Calculations on an ordered monolayer of the alcohol C4H10O (R-OH → RO* + H*, R = butyl, H* on a surface anion) on rutile GeO$_2$, clean (110) surface (4.2 molecules/nm², 3 per cell) with BEEF-vdW on rev-vdW-DF2 geometries (remark: not checked against measurements; sensitive to the slab's thickness; protons moved, so the layer isn't quite the equation's product) yield a per-molecule reaction energy ΔE$_r$ (from the uncoated surface and gaseous reactant, ΔE$_r$ < 0 favorable) of -1.09 eV.
Calculations on the Be$_{Al}$ defect in YAG (YAG) (No. 230) (24d Wyckoff site with 4 oxygen neighbors, average site–O distance 1.77 Å) with r2SCAN meta-GGA (remark: this charge state isn't settled) yield a nearest-neighbour distance d$_{NN}$ of Be (neighbour: O), charge +2 of 1.51 Å, a Be dopant offset from the lattice site at q = +2 of 0.57 Å, a nearest-neighbour distance d$_{NN}$ of Be (neighbour: O), charge 0 of 1.66 Å, a Be dopant offset from the lattice site at q = 0 of 0.13 Å, a nearest-neighbour distance d$_{NN}$ of Be (neighbour: O), charge -1 of 1.71 Å and a Be dopant offset from the lattice site at q = -1 of 0.00 Å.
Calculations on S substituting for O near the interface of amorphous Al$_2$O$_3$ on single-layer MoS$_2$ (3-coordinated site (all Al) in amorphous Al$_2$O$_3$, 3.6 Å away from interface 1) with HSE06+D3(BJ) (remark: one site in one model; a metastable level; not converged with the cell's size; this method missed its lab check) yield an E(+1/0) − E$_v$, 1L-MoS$_2$ of 0.52 eV, a (+1/0) defect level below E$_C$ of 1L MoS$_2$ of 1.60 eV, an E(+1/0) − E$_V$, with E$_V$ of amorphous Al$_2$O$_3$ of 1.22 eV and an E$_{CBM}$(a-Al$_2$O$_3$) − ε(+1/0) of 4.22 eV.
Calculations on the reaction GeH3SiH3(g) + H* → GeH3* + SiH4(g) (exchange with a surface group; the two bonds swap partners) at a surface Sn atom next to Ge on Ge(001)-2x1:H (2.56 nm² surface cell) with r2SCAN+rVV10 (remark: not checked against measurements) yield an adsorption energy before reaction (negative if bound) of -0.35 eV and an energy of the separated products relative to the separated reactants, at the best site found of -0.51 eV.
Calculations on the splitting of adsorbed Al(C2H5)2Cp into adsorbed Al(C$_2$H$_5$)$_2$ and adsorbed cyclopentadienyl on Al/Co-terminated CoAl(110) with harmonic transition-state theory on optB88-vdW//rev-vdW-DF2 (remark: the same calculation in rev-vdW-DF2 missed its lab check on barriers; an adsorbate's ring lies on the surface, and has nearly left its metal; the program warned about an electronic state; no saddle was found on the path) yield a log10 of the rate constant of the forward reaction in s⁻¹ at 200 °C of 10.6, a log10 of the rate constant of the forward reaction in s⁻¹ at 300 °C of 11.4 and a log10 of the rate constant of the forward reaction in s⁻¹ at 400 °C of 12.0.
With r2SCAN meta-GGA, we obtain for P_i in amorphous Ru$_{80}$P$_{20}$ (inserted into the largest voids, then relaxed, average over sites) (remark: this method missed its lab check; a learned potential made the glass; some hops don't start from their lowest state; other atoms move most in some hops; single hops understate the barrier to diffusion) a minimum single-hop barrier of 0.85 eV.
Calculations on Mg-doped rock-salt SrO (2 Mg replacing Sr in 16 formula units) (single stress-free SQS cell, Cm) with r2SCAN+rVV10 (remark: not checked against measurements) yield a computed E$_{gap}$ of 3.89 eV.
With DFT (PBEsol), we obtain for Pca2₁ Hf$_{0.5}$Zr$_{0.5}$O$_2$ with 12.5% Y on cation sites, compensated by vacancies on 3.12% of O sites ((111) film, in-plane biaxial strain +2%, a single quasi-random Hf$_{14}$Zr$_{14}$Y$_4$O$_{62}$ configuration, best (lowest) unconstrained path found for reversing P in 32 f.u.) (remark: not checked against measurements; the polar phase is strongly distorted) a ferroelectric switching barrier of 43.3 meV per formula unit.
With RPA+rSE@PBEsol//r2SCAN+rVV10, we obtain for MeNH2 adsorbed on bare monoclinic HfO2(-111) (associative (non-dissociative) adsorption at 0.76 nm⁻²) (remark: not checked against measurements) an adsorption energy (negative if bound) of -1.61 eV.
Calculations on perovskite-type BaTiO$_3$ in which zinc replaces 1 of the barium atoms in 8 formula units (space group P4mm, zero stress, pseudocubic axes with a ≤ b ≤ c) with DFT-LDA (remark: the same calculation in r2SCAN+rVV10 missed its lab check; the cell is polar, so this may be a frozen ferroelectric's response) yield a soft-mode frequency along the a axis of 96 cm-1, a polar soft-mode frequency ω$_{SM}$ along b of 96 cm-1, a soft phonon frequency for polarization along c of 173 cm-1, a relative weight of the soft mode in the phonon part of the permittivity (E ∥ a) of 0.28, a Δε$_{soft}$/ε$_{ion}$ along b of 0.28 and a relative contribution of the soft mode to the lattice dielectric constant along c of 0.30.
Calculations on Al$_2$O$_3$/GaN(0001) with N_O near the interface (2.7 Å from the Ga-face GaN (0001) interface (interface 1) into the amorphous Al$_2$O$_3$, bonded to 3 Al) with HSE06 hybrid DFT (remark: one site in one model; this method missed its lab check) yield an isotropic N-14 hyperfine coupling constant of the atom with the largest spin density, charge state 0 of 23.4 MHz.
Calculations on the reaction Hf(NH3)Cp2* → Hf(NH3)(Cp)* + (Cp)* on Hf/N-terminated HfN(100) with harmonic transition-state theory on rev-vdW-DF2 (remark: this method missed its lab check on barriers; the barrier may be far too high, as the path may not begin at the reactant's lowest pose) yield a log10 of the rate constant of the forward reaction in s⁻¹ at 200 °C of 8.3, a log10 of the rate constant of the forward reaction in s⁻¹ at 300 °C of 9.5, a log10 of the rate constant of the forward reaction in s⁻¹ at 400 °C of 10.3 and a log10 of the backward rate constant in site⁻¹ s⁻¹ at 300 °C and unit coverages of 8.1.
Calculations on an O atom (bonded to 1 In, 2 Ga and 1 Zn; 3.72 Å from the defect) at interstitial H (charge -1; as a hydroxyl; nearest metals Zn at 2.5 Å, Ga at 2.5 Å, Zn at 2.5 Å, Ga at 2.7 Å and Zn at 3.0 Å) in amorphous In-Ga-Zn oxide (In:Ga:Zn = 1:3:6) with r2SCAN meta-GGA (remark: not checked against measurements; a learned potential made the glass; metals trap two of the electrons, and in HSE06 such forms are almost never as stable as charge +1; includes a lasting rearrangement of the glass; without the cell's charged background, about 0.2 eV higher per unit of positive charge; with the core hole its sign may differ) yield an O 1s BE shift (initial state only) vs. mean O BE of the defect-free film of -0.26 eV and an initial-state contribution to the O 1s binding energy shift, referenced to the same atom with no defect present of -0.08 eV.
With ωB97M-V/SMD//B3LYP-D4 with no outer waters, we obtain for [V(SO$_4$)(H$_2$O)$_5$]+ in water (octahedral, triplet, ligand bound by 1 sulfuryl O; ligand, in any protonation state: sulfate) a Wiberg bond order from vanadium to the ligand's sulfuryl O of 0.64, a lowest V–OH2 Wiberg bond index of 0.33 and a max Wiberg BO for V–aqua bonds of 0.38.
With HSE06 hybrid DFT, we obtain for an As-vacancy defect close to the HfO$_2$-on-InAs(001) interface (InAs termination: In) (depth 1.9 Å into InAs from interface 1 (top cation-terminated InAs(001)/HfO$_2$ interface), bonded to 4 In) (remark: one site in one model; one charge is only metastable; includes a wider rearrangement of the stack; not converged with the cell's size; this method missed its lab check; includes rebonding) a trap energy E$_T$ − E$_v$ in InAs band-edge reference, vertical transition 0 → -1 of 0.94 eV, an E$_{rel}$ (q: 0 → -1, after the vertical transition) of 0.40 eV, a trap energy E$_T$ − E$_v$ in InAs band-edge reference, vertical transition -1 → 0 of 0.21 eV, an E$_{rel}$ (q: -1 → 0, after the vertical transition) of 0.32 eV and an offset ΔQ of the potential energy minima in the configuration coordinate diagram, 0/-1 of 6.8 amu^½ Å.
Calculations on the Cd$_{Al}$ defect in ordered AlSb$_{0.125}$As$_{0.875}$ (No. 216) (ordered alloy, 16e site, 3As+1Sb neighbours, mean bond 2.49 Å, μ$_i$ set to the pure elemental phases) with r2SCAN with HSE06 band edges (remark: not checked against measurements) yield a formation energy for E$_F$ in the middle of the band gap of 1.40 eV and a defect charge state q (E$_F$ at midgap) of -1 e.
Calculations on the reaction HI* → H* + I* on Ru(0001) precovered with 0.6 cymene per nm² (1.59 nm² cell, cymene: p-cymene) with r2SCAN+rVV10//rev-vdW-DF2 (remark: the same calculation in rev-vdW-DF2 missed its lab check on clean surfaces' barriers; the path may rise further; any barrier to entering the layer is left out; only an estimate, as no saddle converged) yield an apparent activation energy relative to the gas-phase reactant of -0.68 eV.
With HSE06 on r2SCAN geometries, we obtain for a Ga atom (bonded to 4 O; 2.68 Å from the defect) at interstitial H (charge -1; as a hydroxyl; nearest metals In at 2.6 Å, In at 2.6 Å, In at 2.6 Å, Ga at 2.7 Å and Zn at 2.9 Å) in amorphous In-Ga-Zn oxide (In:Ga:Zn = 5:1:6) (remark: such values missed their lab check; a learned potential made the glass; it may ionize in a larger cell; metals trap two of the electrons, and in HSE06 such forms are almost never as stable as charge +1; includes a lasting rearrangement of the glass) a ⁷¹Ga quadrupolar coupling constant C_Q of 20.9 MHz.
With r2SCAN+rVV10, we obtain for the reaction O-InMe2* + H2Se → O-InMe(SeH)* + CH4 (co-reactant's ligand exchange; following O-H* + InMe3 → O-InMe2* + CH4; the grafted In is bonded to one O and one OH of the surface) on low-cristobalite SiO$_2$(101) carrying 4.9 single (Q³) SiOH groups per 100 Å² (1.63 nm² supercell) a lower bound for the imaginary frequency ν‡ at the saddle point of 468 cm-1.
With r2SCAN meta-GGA, we obtain for Mn substituting for Mo at the coincidence interface of tetragonal MoSi$_2$(110) with Ta-terminated WC-type TaN(0001) (one solute atom per 0.71 nm², with TaN strained 2.8% and 2.5% to fit a 4:9 surface-cell match at 0.1° rotation) (remark: this method missed its lab check; an idealized interface, with no sites tried inside the TaN; the host has moments that may be an artifact; the conductor would break within itself first) a solute-induced change in the work of separation per solute atom in the Rice-Wang model, solute on the MoSi$_2$ side after fracture (negative = embrittling) of -0.39 eV and a solute effect on work of separation, ΔW$_{sep}$ per unit area, solute on the MoSi$_2$ cleavage surface of -0.09 J/m^2.
With PBEsol with a finer k-mesh on r2SCAN+rVV10 geometries, we obtain for a ZrN(110)/FE-Hf$_{0.5}$Zr$_{0.5}$O$_2$(001) (Pca2_1)/ZrN(110) junction at zero bias (short circuit) (t$_{FE}$ = 8 cation layers, ordered cations, B1-ZrN strained to the FE lattice, abrupt monodomain model, P vs. cubic fluorite) (remark: the same calculation in r2SCAN+rVV10 missed its lab check; the electrode is strained by up to 6.4%; an electrode reconstructed; includes any change in the interface's bonding) an electron barrier with polarization pointing away from the electrode minus that with it pointing toward the electrode of 0.29 eV.
Calculations on perovskite BaTiO3 with 6 La for Ba and 6 Al for Ti in 8 formula units (one quasi-random cell, stress-free, space group Ama2) with HSE06 on r2SCAN+rVV10 geometries (remark: not checked against measurements) yield a computed E$_{gap}$ of 4.18 eV.
With RPBE, we obtain for N diffusion along the coincidence interface of Cu(111) with N-terminated TiN(111) (matched at 4:3 surface cells, rotated by 30°, TiN strained by -2.4% and -2.4%) (remark: the same calculation in r2SCAN missed its lab check; an idealized interface) a segregation energy, E$_{seg}$, with respect to the most stable bulk site in Cu (negative for attraction) of -0.11 eV.
Calculations on the Cu$_{Ti}$ defect in rhombohedral BTO with r2SCAN meta-GGA (remark: this charge state isn't settled) yield a Bader charge on Cu for defect charge state q = +1 of 1.48 e.